When interstitial C near the interface between nitrided SiO2 and the polar faces of 4H-SiC (0.6 Å into the amorphous SiO2 from interface 2, the C face, (000-1), of 4H-SiC against nitrided SiO2, bonded to 2 C at charge +2, bonded to 1 C + 3 Si at charge -2) is calculated with DFT (r2SCAN) (remark: one site in one model; one charge is only metastable; includes a wider rearrangement of the stack; its depth differs with its charge; the same calculation in HSE06 missed its lab check), the ε(-1/-2) − E_VBM, 4H-SiC is 3.96 eV.